Calculated properties

interstitial O in amorphous InGaZnO4 (cooled at 3 K/ps), at a site where it rests at charge 0 as a peroxide ion, with O bonded to Zn at 2.08 Å, Ga at 2.20 Å, Zn at 2.21 Å, and O bonded to Ga at 1.93 Å, In at 2.20 Å, Fermi level at the conduction band minimum, against ½O2; HISS (remark: a learned potential made the glass; not checked against measurements, and a related check on crystals missed; a single hole may be bound too weakly; one site in one model); ΔEf (charge -1): -0.45 eV
β-Si3N4(0001) with 6.0 OH and 6.0 NH per nm², reaction N-H* + Hf(OiPr)4 → N-Hf(OiPr)3* + iPrOH (Hf(OiPr)4 = tetraisopropoxohafnium), 1.50 nm² cell, gas at 10 Pa; transition-state theory on optB88-vdW//r2SCAN+rVV10 (remark: r2SCAN+rVV10 missed its lab check on sticking probabilities; a lower path may exist; the slab has a lower form; with estimated vibrations); decadic logarithm of the rate coefficient in s⁻¹ for reaction out of the adsorbed state at 250 °C: 1.8
wz-GaN:Li,Zr with 2.08% Li and 4.17% Zr as percentages of all cation sites, stress-free, one Ga45Zr2LiN48 SQS, homogeneous ferroelectric reversal along the path through the layered-hexagonal nonpolar reference; r2SCAN+rVV10; mean anion displacement between the two polarization states, relative to the cations: 1.266 Å; average effective charge carried by an anion during switching: -2.97 e
conversion of adsorbed Mo(NH3)Cl3 to adsorbed Mo(HCl)(NH2)Cl2 on Mo/N-terminated β-Mo2N(001); RPBE//rev-vdW-DF2 (remark: this method puts whole depositions too far uphill); ΔE_rxn (species adsorbed separately): 1.26 eV
Al3Sc (Pm-3m, No. 221), Al randomly substituted for Sc, Sc-site fraction 12%, overall site fraction 2.9/100, no phonons, direction-averaged; r2SCAN + Kubo-Greenwood on PBEsol geometries (remark: not checked against measurements); ρ0: 29.5 μΩ-cm; residual resistivity per unit defect concentration: 10 μΩ cm per % of sites
gas-phase reaction AlHMe2 + H2O → AlMe2(OH) + H2; transition-state theory on ωB97M(2)//PBE0-D3(BJ) (remark: not checked against measurements; the reactants first form a complex; the barrier from the reactants' complex may be much higher); log10 of the pseudo-first-order rate constant in s⁻¹ at 100 Pa of co-reactant and 200 °C: 4.6; log10 of the pseudo-first-order rate constant in s⁻¹ at 100 Pa of co-reactant and 300 °C: 4.3; log10 of the pseudo-first-order rate constant in s⁻¹ at 100 Pa of co-reactant and 400 °C: 4.1
2H-WS2 (P63/mmc), C on S's site next to a vacancy of W, 2H polytype, at the measured lattice, charge 0, atom: W with 5 S at 2.26 to 2.39 Å, 2.5 Å from the defect; PBEsol ΔSCF on r2SCAN geometries (remark: such values missed their lab check, which had only other elements); W 4f core-level shift relative to the perfect crystal: -0.40 eV
NiAl (CsCl prototype), Σ5 (310)[001] symmetric tilt GB, Mg on Ni site, solute swapped for a Ni atom 2.0 Å from the plane of the boundary, one per 0.78 nm² of boundary area; r2SCAN (remark: not checked against measurements); E_seg vs. substitutional solute in bulk NiAl (E_seg < 0: segregation favored): -0.39 eV
amorphous Al2O3/amorphous InGaZnO4 heterostructure, Zn atom (bonded to 5 O at 2.03 to 2.30 Å; 7.1 Å into the amorphous InGaZnO4 from the interface) in a stack; r2SCAN ΔSCF on HSE06 geometries (remark: atoms' shifts narrowly missed their lab check; one small model of the interface); zinc 2p binding energy minus its average over the interior of the amorphous InGaZnO4 layer: 0.33 eV
single gas-phase pair of neutral Cr and Ga atoms, lowest state identified, spin-unrestricted SCF; scalar-relativistic r2SCAN (remark: spin-contaminated, so the true ground state's may differ); 2M_S at R = 1.3 Å: 3; 2M_S at R = 1.4 Å: 3; 2M_S at R = 1.5 Å: 3; 2M_S at R = 1.6 Å: 5; 2M_S at R = 1.8 Å: 5; 2M_S at R = 2 Å: 5
aqueous conversion of [CrF2(OH)2(H2O)2]⁻ (octahedral, quartet) to [CrF2(OH)2(H2O)]⁻ (square pyramidal, quartet), water in the balanced reaction taken as liquid; LC-ωPBE-D3(BJ)/SMD//B3LYP-D4 with no outer waters (remark: not checked against measurements); ΔG°(25 °C): 23.1 kJ/mol
the gas-phase dissociative ionization e⁻ + SnHMe → SnMe⁺ + H + 2 e⁻; B2GP-PLYP-D3(BJ)//ωB97X-D3(BJ) (remark: not checked against measurements); thermochemical threshold at 0 K: 9.22 eV
asymmetric 33.6° grain boundary (-2 -13 5)/(-3 -3 2) (Σ33) in fcc Au; r2SCAN + Landauer transport (remark: this method missed its lab check; a form of nearly equal energy has another resistance); RA: 0.296 fΩ m²; 1 − T̄ for electrons incident from the (-2 -13 5) grain (T̄ = mean transmission probability): 22.0 %; 1 − T̄ for electrons incident from the (-3 -3 2) grain (T̄ = mean transmission probability): 18.9 %; area-normalized Landauer conductance: 0.6917 ×10¹⁵ S/m²
amorphous SiO2 after drying, with 1.4 free OH/nm² and exposed, strained Si centers, C atom (bonded to H, 2 C and Hf; one of 5 alike) of intact adsorbed HfCp(NMe2)3, adsorption density 0.69 nm⁻²; r2SCAN on r2SCAN+rVV10 geometries (remark: one small patch, and a learned potential made the glass; the surface is metastable, as it has a lower form; partly dissociated, with a bond stretched by over 18%); net Bader charge of the carbon atom in the ground state: -0.19 e; net Bader charge of the core-ionized carbon atom, core-hole charge included: -1.27 e; extra electrons in the adsorbate's Bader volumes with the core hole relative to the ground state (overestimate of charge transfer): 0.13; range (max − min) of C 1s shifts over like atoms in the initial-state approximation: 0.10 eV
gaseous MoCl3(OiPr), name: trichloro(isopropoxo)molybdenum; r2SCAN-D4//ωB97X-D3(BJ) (remark: the singlet is spin-contaminated, so the true gap is probably about twice this); Eel(S = 0) − Eel(S = 1): 0.39 eV
2-cation-layer rutile (P42/mnm) TiO2(101) slab in vacuum, clean surface; r2SCAN+rVV10 (remark: not checked against measurements; the k-mesh can miss a band edge); electron affinity from the bulk CBM, averaged over both surfaces: 4.34 eV
CH3OH on Co/Si-terminated CoSi(100); rev-vdW-DF2 (remark: this method missed its lab check on binding energies); Gibbs adsorption energy within the harmonic approximation at 200 °C and 10 Pa: 0.38 eV; Gibbs adsorption energy within the harmonic approximation at 300 °C and 10 Pa: 0.61 eV; Gibbs adsorption energy within the harmonic approximation at 400 °C and 10 Pa: 0.84 eV
clean Ru(0001), reaction Hf(NMe2)4 → C8H23HfN4* + H* (by C-H scission; Hf(NMe2)4 = tetrakis(dimethylamido)hafnium) at a full inhibitor layer of pivalic acid (bound by tBuCOOH → C5H9O2* + ½ H2; 3.8 per nm²), less one molecule per cell,, supercell area of 1.57 nm²; r2SCAN+rVV10 (remark: the inhibitors move aside, over an unknown barrier); net Bader charge of the reacting Ru atom at the TS: 0.03 e; net Bader charge of the reacting C atom at the TS: 0.43 e; net Bader charge of the reacting H atom at the TS: -0.17 e
gaseous RhCl2Br⁺, quartet, cation of: bromodichlororhodium; ωB97X-D3(BJ) (remark: a ground state's spin is unsure); harmonic wavenumber of normal mode 1 of 6 in order of increasing frequency: 92 cm-1; harmonic wavenumber of normal mode 2 of 6 in order of increasing frequency: 94 cm-1; harmonic wavenumber of normal mode 3 of 6 in order of increasing frequency: 116 cm-1; harmonic wavenumber of normal mode 4 of 6 in order of increasing frequency: 330 cm-1; harmonic wavenumber of normal mode 5 of 6 in order of increasing frequency: 432 cm-1; harmonic wavenumber of normal mode 6 of 6 in order of increasing frequency: 499 cm-1
H-passivated 4H-SiC(0001), reaction H(g) + H* → H2(g) (abstraction by a radical) at a surface Si atom, surface supercell of 0.98 nm²; r2SCAN+rVV10 (remark: this method missed its lab check on barriers; no saddle was found); activation energy relative to the initial point of the path: 0.00 eV; overall energy barrier including desorption (largest rise from any state to a later one): 0.03 eV
aqueous half-reaction [Ru(NH3)4(H2O)2]³⁺ + e⁻ ⇌ [Ru(NH3)4(H2O)2]²⁺; ωB97M-V/C-PCM//B3LYP-D4 with no outer waters and a literature proton hydration energy (remark: the same calculation in ωB97M-V/SMD missed its lab check); standard potential E° vs. SHE: 0.91 V
interstitial F in amorphous In-Ga-Zn-O with an In:Ga:Zn atomic ratio of 4:1:1, fluoride site at q = -1, bond lengths F–In 2.18 and 2.20 Å, F–Zn 2.23 Å, EF at the CBM, relative to ½F2; HSE06 (remark: a learned potential made the glass; not checked against measurements; one site in one model); ΔEf (charge -1): -3.08 eV
the reaction CH2CHCCH* → CH2CHCC* + H* on Mo(110); optB88-vdW//rev-vdW-DF2 (remark: not checked against measurements); ΔE_rxn (species adsorbed separately): 0.00 eV
amorphous phase of In-Ga-Zn-O with 1:2:1 cation stoichiometry, Ga atom (bonded to 5 O; 3.15 Å from the defect) at an O vacancy holding one H (charge -1; as H on metal; the missing O was bonded to 3 Ga; nearest metals Ga at 1.4 Å, Zn at 2.0 Å, Ga at 2.3 Å, Zn at 3.0 Å and Ga at 3.2 Å); r2SCAN (remark: such values missed their lab check; a learned potential made the glass; metals trap two of the electrons, and in HSE06 such forms are almost never as stable as charge +1); nuclear quadrupole coupling constant C_Q of ⁷¹Ga: 26.7 MHz; electric-field-gradient (EFG) asymmetry η: 0.20